[hybrid DFT (HSE06)] Pb2CdWO6 [Cm]: computed least direct gap = 3.85 eV